## Rh₄In₃Al (P4/mmm)
r²SCAN results
shear modulus: 76.8 GPa
Young's modulus: 202 GPa
Poisson ratio: 0.31
density: 10.4 g/cm³
hydrostatic bulk modulus: 181 GPa
universal anisotropy index: 0.52

## Sr₃Ca₂Al₉ (R-3m)
r²SCAN results
shear modulus: 36.8 GPa
Young's modulus: 88.1 GPa
Poisson ratio: 0.20
density: 2.89 g/cm³
hydrostatic bulk modulus: 48.7 GPa
universal anisotropy index: 0.13

## Hg₃BeS₄ (I-42m)
r²SCAN results
shear modulus: 22.3 GPa
Young's modulus: 60.2 GPa
Poisson ratio: 0.35
density: 6.84 g/cm³
hydrostatic bulk modulus: 66.8 GPa
universal anisotropy index: 0.76

## K₆U₂Mo₄O₂₁ (P-1)
r²SCAN results
shear modulus: 11.0 GPa
Young's modulus: 29.4 GPa
Poisson ratio: 0.34
density: 3.94 g/cm³
hydrostatic bulk modulus: 27.8 GPa
universal anisotropy index: 4.4

## Y₃CoSi₂ (Pnma)
r²SCAN results
shear modulus: 47.2 GPa
Young's modulus: 118 GPa
Poisson ratio: 0.25
density: 4.83 g/cm³
hydrostatic bulk modulus: 76.7 GPa
universal anisotropy index: 0.44

## YbRuB₄ (Pbam)
r²SCAN results
shear modulus: 188 GPa
Young's modulus: 440 GPa
Poisson ratio: 0.17
density: 8.88 g/cm³
hydrostatic bulk modulus: 222 GPa
universal anisotropy index: 0.04

## Cu₂CdGeTe₂S₂ (Fmm2)
r²SCAN results
shear modulus: 24.3 GPa
Young's modulus: 64.3 GPa
Poisson ratio: 0.32
density: 5.47 g/cm³
hydrostatic bulk modulus: 60.6 GPa
universal anisotropy index: 0.84

## ZrRh₃Al₂ (P4/mmm)
r²SCAN results
shear modulus: 89.6 GPa
Young's modulus: 234 GPa
Poisson ratio: 0.30
density: 8.59 g/cm³
hydrostatic bulk modulus: 199 GPa
universal anisotropy index: 0.11